crystal, space group, system, functional, remark, result, experiment
Fe5AlMo2O12, R3, -, r2SCAN+U, -, atomic volume 10.4 Å3/atom, -
monoclinic HfSnWSe6, No. 3, -, r2SCAN+rVV10, -, atomic volume 26.6 Å3/atom, -
orthorhombic perovskite CaMnO3, -, -, HSE06, -, HSE06 mean altermagnetic band splitting 0.030 eV, -
orthorhombic CaMnO(SeO3), No. 62, -, r2SCAN+U, -, atomic volume 14.6 Å3/atom, -
tetragonal Cr2Ge, No. 139, -, r2SCAN, -, crystal density 6.53 g cm⁻³; signed distance to the hull of all other phases (positive above) 79 meV per atom; cohesive energy of the solid 3.55 eV per atom; D(EF) 0.36 per eV per atom, -
orthorhombic Ta2SiO7, No. 65, -, r2SCAN+rVV10, -, E_f -2.91 eV per atom, -
MgSn18S41, P1, -, r2SCAN+rVV10, -, crystal density 3.76 g cm⁻³; signed distance to the hull of all other phases (positive above) 52 meV per atom; cohesive energy of the solid 3.65 eV per atom, -
monoclinic CaMgAg2Bi2 (201) surface, No. 11, -, r2SCAN+rVV10, -, E_surf 0.70 J m⁻², -
half-Heusler YPdSb, -, -, r2SCAN, -, theoretical bandgap energy 0.29 eV, -
monoclinic HfO, No. 12, ISPIN = 1, r2SCAN, -, atomic volume 14.0 Å3/atom, -
orthorhombic K2BaMgI6, No. 36, -, r2SCAN, -, magnetic moment per atom 0.00 μB per atom, -
tetragonal CoGaAl, No. 139, -, r2SCAN, -, E_f -0.18 eV per atom, -
Co2O3, Pbcn, -, r2SCAN, -, magnetic moment per atom 0.00 μB per atom, -
orthorhombic Ti2V10Ga3Sb, No. 47, -, r2SCAN, -, shear modulus G 71 GPa; elastic modulus 180 GPa, -
orthorhombic La2Co2S5, No. 55, -, r2SCAN+rVV10, -, crystal density 4.89 g cm⁻³; signed distance to the hull of all other phases (positive above) 76 meV per atom; cohesive energy of the solid 5.31 eV per atom, -
Au6AlP3, P21/c, -, r2SCAN+rVV10, -, magnetic moment per atom 0.00 μB per atom, -
MnFeSnSe3, C2/m, -, r2SCAN+rVV10, -, largest site-resolved magnetic moment 3.99 μ_B; saturation magnetic polarisation Js 0.00 T; spin polarization ratio at the Fermi energy (absolute value) 0.00 %; E(lowest non-FM order) − E(FM) -219 meV per magnetic atom, -
trigonal Gd3Ni2Pb, No. 164, -, r2SCAN, -, atomic volume 23.9 Å3/atom, -
hexagonal Mg3MoN4 (11-20) surface, No. 186, -, r2SCAN, -, E_surf 1.31 J m⁻², -
cubic Li3In3Sn5, No. 215, -, HSE06 with spin-orbit coupling, -, "HSE06 band gap including spin–orbit coupling 0.00 eV; signed inversion gap at the HSE06 level (positive if normal, negative if inverted) -0.42 eV", -
rhombohedral Nb3W3Mn7 (10-14) surface, No. 160, -, r2SCAN, -, E_surf 2.88 J m⁻², -
rhombohedral PtAs2, No. 166, -, r2SCAN+rVV10, -, crystal density 9.38 g cm⁻³; cohesive energy of the solid 4.40 eV per atom; D(EF) 0.227 per eV per atom, "PtAs2 (pyrite, Pa-3): density = 10.58 g/cm³"
trigonal LaTiAs2, No. 143, -, r2SCAN+rVV10, -, magnetic moment per atom 0.00 μB per atom, -
triclinic BaHgGe2O6, No. 2, -, r2SCAN, -, E_f -1.86 eV per atom, -
AgBiTe2, Fd-3m, no spin, r2SCAN+rVV10, -, crystal density 8.18 g cm⁻³; cohesive energy of the solid 2.87 eV per atom, AgBiTe2 (phase not stated): density = 8.14 g/cm³ (X-ray density)
monoclinic ZnV3O6, No. 7, -, r2SCAN+U, -, crystal density 5.14 g cm⁻³; signed distance to the hull of all other phases (positive above) 51 meV per atom, -
rhombohedral Ni3SnTeO8, No. 166, -, r2SCAN+U, the magnetic order is undecided, magnetic moment per atom 0.31 μB per atom, -
monoclinic Ba3RuP3, No. 12, -, r2SCAN, the magnetic order is undecided, largest site-resolved magnetic moment 0.06 μ_B; saturation magnetic polarisation Js 0.01 T; spin polarization ratio at the Fermi energy (absolute value) 28 %, -
monoclinic BiCuNi2O6, No. 7, -, r2SCAN+U+rVV10, -, E_f -1.00 eV per atom, -
MnWO4(SeO3), P-3, -, r2SCAN+U+rVV10, -, atomic volume 12.0 Å3/atom, -
tetragonal NiPd3Cu2, No. 123, "double counting: fixed, bands: r2scan, kelvin: 600", "r2SCAN+DMFT at 600 K with a fixed double counting, paramagnetic", -, DMFT gap in the paramagnetic phase 0.0 eV, -
monoclinic TaOI2Cl (001) surface, No. 12, -, r2SCAN+rVV10, -, E_surf 0.14 J m⁻², -